Relaxed structures from a DFT study of the etch step (*O)3SiCl + HCl(g) + H2O(g) → (*O)2SiCl2 + *OH + H2O(g) (HCl breaking the Si-O back bond, with H2O as the proton's relay) on α-cristobalite SiO2(101) with 4.9 single silanols per nm²

They can include metastable forms, forms that only their symmetry keeps from distorting, and reference structures, such as a clean host or a free molecule. Many lattices were held, and may come from another functional. Learned potentials proposed many of the starting structures, and made any amorphous part.

A slab (2 Cl, 16 H, 63 O and 32 Si atoms), relaxed in r2SCAN+rVV10 with the first 40 atoms held:
113
Lattice="12.8567 0 0 -2.0524 12.6918 0 0 0 25" pbc="T T F"
H 7.08 2.814 6
H 3.353 5.987 6
H -0.375 9.16 6
H 8.755 12.333 6
H 1.73 0.184 6.474
H 10.859 3.357 6.474
H 7.132 6.53 6.474
H 3.405 9.703 6.474
O 5.86 1.102 7.332
O 2.133 4.275 7.332
O 11.262 7.448 7.332
O 7.535 10.621 7.332
Si 6.589 2.542 7.355
Si 2.862 5.715 7.355
Si -0.866 8.888 7.355
Si 8.264 12.061 7.355
Si 2.254 0.295 7.843
O 9.267 0.518 7.774
Si 11.383 3.467 7.843
O 5.539 3.691 7.774
Si 7.656 6.64 7.843
O 1.812 6.864 7.774
Si 3.929 9.813 7.843
O 10.941 10.037 7.774
O 0 2.816 7.898
O 9.129 5.989 7.898
O 5.402 9.162 7.898
O 1.675 12.335 7.898
Si 5.232 0.017 8.345
O 2.383 1.84 8.29
Si 1.505 3.19 8.345
O 11.512 5.013 8.29
Si 10.634 6.363 8.345
O 7.785 8.186 8.29
Si 6.907 9.536 8.345
O 4.058 11.358 8.29
O 7.806 2.577 8.414
O 4.078 5.75 8.414
O 0.351 8.923 8.414
O 9.481 12.096 8.414
Si 5.379 4.893 8.848
Si 9.106 1.72 8.851
O 10.408 2.672 8.868
O 6.679 5.85 8.862
Si 1.651 8.065 8.855
O 2.952 9.024 8.863
Si 10.78 11.237 8.854
O -0.772 12.192 8.864
O 1.516 3.857 9.81
O 10.643 7.038 9.811
O 6.966 10.149 9.825
O 5.264 0.626 9.852
O 5.201 4.289 10.333
O 1.461 7.487 10.35
O 8.897 1.123 10.352
O 10.576 10.678 10.353
H 5.406 12.009 10.742
O -0.003 2.256 11.226
Si 0.803 3.662 11.239
O 9.054 5.523 11.232
Si 9.926 6.887 11.244
Si 4.555 0.512 11.302
Si 6.212 10.029 11.25
O 5.186 11.284 11.341
O 5.383 8.647 11.36
O 1.729 11.793 11.386
O 3.528 1.746 11.528
O -0.204 4.89 11.532
O 8.967 8.146 11.549
Si 9.387 1.493 11.864
Si 5.649 4.585 11.862
Si 1.908 7.729 11.892
Si 11.037 10.943 11.885
O 9.543 3.084 12.055
O 5.771 6.165 12.136
O -0.354 10.325 12.137
O 10.822 0.842 12.185
O 7.11 3.964 12.172
O 3.368 7.111 12.175
O 2.017 9.304 12.227
O -1.701 12.522 12.204
Si 8.654 4.407 12.339
Si 12.384 1.204 12.374
O 1.949 3.686 12.38
O 11.079 6.851 12.382
Si 4.914 7.509 12.422
O 7.36 10.094 12.389
Si 1.192 10.674 12.436
O 5.675 0.678 12.459
Si 3.295 2.851 12.704
Si -0.45 5.983 12.709
Si 8.684 9.23 12.728
O 4.562 3.85 12.809
O 0.821 6.974 12.828
O 8.303 0.869 12.884
O 9.962 10.218 12.853
Si 6.867 0.564 13.521
O -0.201 1.874 13.833
O 8.94 4.989 13.829
O 5.123 8.016 13.942
O 1.363 11.232 13.951
O 2.947 2.146 14.129
H 9.866 4.978 14.118
O -0.815 5.22 14.103
O 8.324 8.471 14.122
H 0.709 1.811 14.161
H 6.03 8.195 14.226
H -0.388 4.373 14.281
H 8.792 7.658 14.338
H 2.192 11.02 14.395
Cl 4.8 11.442 14.444
H 3.612 1.598 14.555
Cl 6.494 1.939 14.978

A slab (2 Cl, 16 H, 63 O and 32 Si atoms), relaxed in r2SCAN+rVV10 with the first 40 atoms held:
113
Lattice="12.8567 0 0 -2.0524 12.6918 0 0 0 25" pbc="T T F"
H 7.08 2.814 6
H 3.353 5.987 6
H -0.375 9.16 6
H 8.755 12.333 6
H 1.73 0.184 6.474
H 10.859 3.357 6.474
H 7.132 6.53 6.474
H 3.405 9.703 6.474
O 5.86 1.102 7.332
O 2.133 4.275 7.332
O 11.262 7.448 7.332
O 7.535 10.621 7.332
Si 6.589 2.542 7.355
Si 2.862 5.715 7.355
Si -0.866 8.888 7.355
Si 8.264 12.061 7.355
Si 2.254 0.295 7.843
O 9.267 0.518 7.774
Si 11.383 3.467 7.843
O 5.539 3.691 7.774
Si 7.656 6.64 7.843
O 1.812 6.864 7.774
Si 3.929 9.813 7.843
O 10.941 10.037 7.774
O 0 2.816 7.898
O 9.129 5.989 7.898
O 5.402 9.162 7.898
O 1.675 12.335 7.898
Si 5.232 0.017 8.345
O 2.383 1.84 8.29
Si 1.505 3.19 8.345
O 11.512 5.013 8.29
Si 10.634 6.363 8.345
O 7.785 8.186 8.29
Si 6.907 9.536 8.345
O 4.058 11.358 8.29
O 7.806 2.577 8.414
O 4.078 5.75 8.414
O 0.351 8.923 8.414
O 9.481 12.096 8.414
Si 9.104 1.719 8.85
Si 5.381 4.894 8.846
O 10.408 2.669 8.869
O 6.679 5.85 8.862
Si 1.65 8.066 8.861
O 2.954 9.022 8.862
Si 10.776 11.238 8.851
O -0.771 12.188 8.866
O 1.527 3.825 9.83
O 10.653 7.038 9.809
O 6.972 10.147 9.825
O 5.292 0.613 9.852
O 8.877 1.124 10.347
O 5.206 4.289 10.33
O 10.526 10.693 10.347
O 1.461 7.523 10.371
H 5.424 11.999 10.748
O 0.014 2.193 11.225
O 9.095 5.478 11.211
Si 9.948 6.854 11.244
Si 4.588 0.481 11.299
Si 0.827 3.595 11.262
Si 6.23 10.02 11.256
O 5.402 8.639 11.363
O 5.208 11.278 11.352
O 1.761 11.764 11.388
O 3.547 1.712 11.498
O -0.172 4.823 11.575
O 8.971 8.095 11.568
Si 9.385 1.465 11.859
Si 5.666 4.58 11.856
Si 1.909 7.735 11.921
Si 11.035 10.903 11.87
O -0.35 10.272 12.01
O 10.817 0.783 12.127
O 9.563 3.052 12.077
O 5.777 6.157 12.144
O 7.129 3.957 12.154
O 3.377 7.118 12.169
Si 8.676 4.383 12.332
O 1.993 9.293 12.333
O -1.69 12.473 12.259
Si 12.369 1.149 12.364
O 1.958 3.565 12.425
O 11.108 6.811 12.373
Si 4.923 7.506 12.426
O 7.388 10.074 12.385
Si 1.162 10.669 12.434
O 5.696 0.666 12.461
Si 3.352 2.791 12.699
Si -0.43 5.941 12.724
Si 8.696 9.191 12.737
O 4.58 3.835 12.798
O 0.842 6.928 12.839
O 8.315 0.847 12.891
O 9.989 10.162 12.855
Si 6.881 0.526 13.532
O -0.289 1.844 13.828
O 8.95 4.989 13.815
O 5.131 8.006 13.947
O 1.254 11.242 13.945
O 3.182 1.993 14.117
H 9.873 4.98 14.114
O -0.814 5.199 14.126
O 8.327 8.444 14.134
H 1.069 12.176 14.091
H 6.032 8.212 14.23
H 0.566 1.714 14.254
H -0.42 4.334 14.294
H 8.748 7.599 14.327
Cl 4.821 11.436 14.471
H 3.952 2.021 14.699
Cl 6.517 1.945 14.968

A slab (2 Cl, 16 H, 63 O and 32 Si atoms), relaxed in r2SCAN+rVV10 with the first 40 atoms held:
113
Lattice="12.8567 0 0 -2.0524 12.6918 0 0 0 25" pbc="T T F"
H 7.08 2.814 6
H 3.353 5.987 6
H -0.375 9.16 6
H 8.755 12.333 6
H 1.73 0.184 6.474
H 10.859 3.357 6.474
H 7.132 6.53 6.474
H 3.405 9.703 6.474
O 5.86 1.102 7.332
O 2.133 4.275 7.332
O 11.262 7.448 7.332
O 7.535 10.621 7.332
Si 6.589 2.542 7.355
Si 2.862 5.715 7.355
Si -0.866 8.888 7.355
Si 8.264 12.061 7.355
Si 2.254 0.295 7.843
O 9.267 0.518 7.774
Si 11.383 3.467 7.843
O 5.539 3.691 7.774
Si 7.656 6.64 7.843
O 1.812 6.864 7.774
Si 3.929 9.813 7.843
O 10.941 10.037 7.774
O 0 2.816 7.898
O 9.129 5.989 7.898
O 5.402 9.162 7.898
O 1.675 12.335 7.898
Si 5.232 0.017 8.345
O 2.383 1.84 8.29
Si 1.505 3.19 8.345
O 11.512 5.013 8.29
Si 10.634 6.363 8.345
O 7.785 8.186 8.29
Si 6.907 9.536 8.345
O 4.058 11.358 8.29
O 7.806 2.577 8.414
O 4.078 5.75 8.414
O 0.351 8.923 8.414
O 9.481 12.096 8.414
Si 5.38 4.893 8.849
Si 10.781 11.238 8.846
Si 9.103 1.717 8.853
O 10.412 2.666 8.868
O 6.681 5.852 8.866
Si 1.649 8.067 8.851
O 2.955 9.021 8.868
O -0.773 12.194 8.869
O 5.237 0.69 9.803
O 1.563 3.791 9.84
O 10.724 6.988 9.825
O 6.845 10.196 9.834
O 5.215 4.309 10.346
O 1.445 7.497 10.346
O 10.578 10.646 10.332
O 8.894 1.139 10.355
O 9.405 5.171 11.171
Si 4.741 0.455 11.314
O 0.274 2.027 11.311
Si 0.989 3.479 11.312
Si 10.149 6.604 11.278
O 5.722 8.42 11.368
Si 6.526 9.821 11.373
O 2.225 11.613 11.481
O 3.537 1.489 11.66
O -0.075 4.625 11.689
O 9.073 7.7 11.721
O -0.059 10.259 11.719
Si 9.528 1.301 11.835
Si 2.052 7.607 11.842
Si -1.593 10.745 11.795
O 10.975 0.593 11.906
Si 5.777 4.439 11.859
O 3.545 6.988 11.877
O 7.263 3.784 11.98
H 6.486 1.563 12.206
O 7.897 9.845 12.2
O 5.64 10.934 12.186
O 5.975 0.753 12.314
Si 12.492 0.958 12.338
O 9.695 2.844 12.251
Si 8.803 4.188 12.311
O 5.896 5.974 12.333
O 2.195 9.14 12.347
O -1.587 12.272 12.328
O 2.167 3.556 12.416
O 11.328 6.65 12.379
Si 5.042 7.344 12.376
Si 1.389 10.547 12.369
Si 3.463 2.658 12.797
O 4.789 3.582 12.804
Si -0.224 5.801 12.793
O 1.081 6.758 12.819
Si 9.078 8.92 12.783
O 10.442 9.785 12.794
O 8.532 0.636 12.927
Si 5.961 11.896 13.45
O -0.265 1.656 13.813
O 8.87 4.879 13.775
O 5.117 7.883 13.904
O 1.168 11.112 13.872
H 4.617 8.669 14.144
H 9.743 5.021 14.163
O 3.325 2.046 14.288
O -0.554 5.176 14.256
O 8.865 8.393 14.293
H 1.946 11.469 14.315
H 2.556 1.49 14.448
H 8.199 7.715 14.441
H 12.213 1.166 14.55
H -0.094 4.369 14.504
Cl 7.424 11.273 14.739
Cl 4.354 11.877 14.72

A slab (2 Cl, 18 H, 64 O and 32 Si atoms), relaxed in r2SCAN+rVV10 with the first 40 atoms held:
116
Lattice="12.8567 0 0 -2.0524 12.6918 0 0 0 25" pbc="T T F"
H 7.08 2.814 6
H 3.353 5.987 6
H -0.375 9.16 6
H 8.755 12.333 6
H 1.73 0.184 6.474
H 10.859 3.357 6.474
H 7.132 6.53 6.474
H 3.405 9.703 6.474
O 5.86 1.102 7.332
O 2.133 4.275 7.332
O 11.262 7.448 7.332
O 7.535 10.621 7.332
Si 6.589 2.542 7.355
Si 2.862 5.715 7.355
Si -0.866 8.888 7.355
Si 8.264 12.061 7.355
Si 2.254 0.295 7.843
O 9.267 0.518 7.774
Si 11.383 3.467 7.843
O 5.539 3.691 7.774
Si 7.656 6.64 7.843
O 1.812 6.864 7.774
Si 3.929 9.813 7.843
O 10.941 10.037 7.774
O 0 2.816 7.898
O 9.129 5.989 7.898
O 5.402 9.162 7.898
O 1.675 12.335 7.898
Si 5.232 0.017 8.345
O 2.383 1.84 8.29
Si 1.505 3.19 8.345
O 11.512 5.013 8.29
Si 10.634 6.363 8.345
O 7.785 8.186 8.29
Si 6.907 9.536 8.345
O 4.058 11.358 8.29
O 7.806 2.577 8.414
O 4.078 5.75 8.414
O 0.351 8.923 8.414
O 9.481 12.096 8.414
Si 9.106 1.718 8.839
O 10.406 2.678 8.868
Si 5.379 4.891 8.854
O 6.682 5.846 8.866
Si 1.656 8.068 8.851
O 2.955 9.026 8.866
Si 10.779 11.235 8.852
O -0.776 12.195 8.866
O 5.294 0.664 9.821
O 1.496 3.854 9.824
O 10.605 6.972 9.839
O 6.909 10.22 9.8
O 8.929 1.087 10.314
O 5.195 4.297 10.346
O 10.587 10.64 10.342
O 1.501 7.493 10.352
O 1.825 11.677 11.231
Si 4.654 0.4 11.273
O 0.157 2.187 11.307
Si 0.93 3.614 11.314
O 5.704 8.488 11.328
Si 6.364 9.96 11.292
Si 10.079 6.835 11.359
O 3.632 1.595 11.621
O 9.312 5.423 11.554
O 9.076 8.041 11.716
O 5.275 11.103 11.677
Si 9.484 1.305 11.811
O -0.088 4.777 11.781
Si 2.097 7.703 11.849
Si -1.691 10.833 11.844
Si 5.76 4.471 11.858
O 10.952 0.662 12.022
O 7.238 3.826 11.997
O 3.573 7.085 11.999
O -0.221 10.187 11.978
O 9.647 2.872 12.15
O 2.2 9.268 12.239
O -1.517 12.414 12.168
Si 12.488 1.04 12.312
O 5.917 6.025 12.251
O 11.371 6.936 12.324
O 7.595 10.135 12.308
Si 1.298 10.601 12.326
O 5.826 0.422 12.396
O 2.151 3.632 12.369
Si 8.75 4.193 12.431
Si 5.105 7.417 12.396
O 8.443 0.577 12.811
Si 3.435 2.734 12.757
O 4.744 3.679 12.843
Si -0.238 6.033 12.799
O 1.101 6.922 12.849
Si 8.823 9.213 12.822
Si 5.111 12.287 12.763
O 10.16 10.134 12.89
O 1.412 11.284 13.802
O -0.253 1.596 13.861
O 5.203 8.003 13.896
O 8.928 4.41 14.033
H 0.647 1.671 14.217
O 3.03 2.033 14.171
H 6.085 8.198 14.247
O 8.318 8.647 14.236
O -0.556 5.483 14.306
H 3.459 1.199 14.391
H 2.124 10.967 14.367
H 9.091 5.283 14.501
H 11.543 2.608 14.552
H 10.188 3.611 14.638
Cl 4.863 11.508 14.622
H 11.689 4.227 14.723
H 11.625 6.054 14.813
H 8.896 8.034 14.758
O 11.115 3.398 14.998
Cl 9.997 6.629 15.637

A slab (1 Cl, 15 H, 63 O and 32 Si atoms), relaxed in r2SCAN+rVV10 with the first 40 atoms held:
111
Lattice="12.8567 0 0 -2.0524 12.6918 0 0 0 25" pbc="T T F"
H 7.08 2.814 6
H 3.353 5.987 6
H -0.375 9.16 6
H 8.755 12.333 6
H 1.73 0.184 6.474
H 10.859 3.357 6.474
H 7.132 6.53 6.474
H 3.405 9.703 6.474
O 5.86 1.102 7.332
O 2.133 4.275 7.332
O 11.262 7.448 7.332
O 7.535 10.621 7.332
Si 6.589 2.542 7.355
Si 2.862 5.715 7.355
Si -0.866 8.888 7.355
Si 8.264 12.061 7.355
Si 2.254 0.295 7.843
O 9.267 0.518 7.774
Si 11.383 3.467 7.843
O 5.539 3.691 7.774
Si 7.656 6.64 7.843
O 1.812 6.864 7.774
Si 3.929 9.813 7.843
O 10.941 10.037 7.774
O 0 2.816 7.898
O 9.129 5.989 7.898
O 5.402 9.162 7.898
O 1.675 12.335 7.898
Si 5.232 0.017 8.345
O 2.383 1.84 8.29
Si 1.505 3.19 8.345
O 11.512 5.013 8.29
Si 10.634 6.363 8.345
O 7.785 8.186 8.29
Si 6.907 9.536 8.345
O 4.058 11.358 8.29
O 7.806 2.577 8.414
O 4.078 5.75 8.414
O 0.351 8.923 8.414
O 9.481 12.096 8.414
Si 9.107 1.722 8.849
Si 1.65 8.065 8.85
Si 10.78 11.238 8.848
O 10.409 2.676 8.866
Si 5.375 4.891 8.851
O 6.68 5.845 8.867
O 2.955 9.02 8.866
O -0.772 12.191 8.867
O 5.279 0.65 9.828
O 1.518 3.835 9.824
O 10.675 6.995 9.827
O 6.923 10.148 9.845
O 8.922 1.151 10.349
O 5.154 4.305 10.34
O 1.442 7.492 10.343
O 10.575 10.654 10.341
O 1.807 11.641 11.226
Si 4.623 0.374 11.271
O 0.133 2.157 11.276
Si 0.895 3.586 11.291
O 9.213 5.339 11.25
Si 10.031 6.736 11.278
O 5.536 8.457 11.305
Si 6.309 9.875 11.31
O 3.595 1.56 11.628
O 9.013 7.949 11.613
O -0.128 4.777 11.66
O 5.297 11.084 11.69
Si 9.452 1.359 11.865
Si 5.689 4.464 11.86
Si 1.973 7.667 11.863
Si -1.737 10.86 11.851
O 7.166 3.828 11.998
O 3.433 7.002 12.019
O -0.272 10.211 12.026
O 10.911 0.711 12.067
O -1.605 12.418 12.235
O 9.565 2.916 12.273
Si 8.682 4.264 12.347
O 5.825 6.022 12.277
O 2.126 9.229 12.262
Si 1.263 10.589 12.338
O 5.792 0.379 12.398
Si 12.449 1.094 12.379
O 2.092 3.601 12.376
O 11.184 6.741 12.405
Si 4.956 7.383 12.383
O 7.48 9.884 12.429
O 8.402 0.581 12.826
Si 3.378 2.704 12.76
O 4.677 3.666 12.837
Si -0.33 5.917 12.804
O 0.932 6.924 12.841
Si 8.839 9.073 12.761
O 10.093 10.086 12.841
Si 5.094 12.275 12.759
O 8.881 4.86 13.845
O 1.4 11.282 13.81
O 12.571 1.706 13.871
O 5.004 7.994 13.881
H 8.611 5.768 14.025
H 0.6 1.89 14.212
O 3.021 2 14.181
H 5.851 8.267 14.248
O 8.631 8.31 14.191
H 3.326 1.094 14.312
O -0.47 5.294 14.287
H 2.194 11.059 14.309
H 11.622 4.734 14.457
Cl 4.835 11.479 14.621
H 9.243 8.52 14.9
